Task: estimate the DFT (r2SCAN) result for O5ScTi2 in Cmcm, no. 63.
Answer: ΔH_f -3.4 eV per atom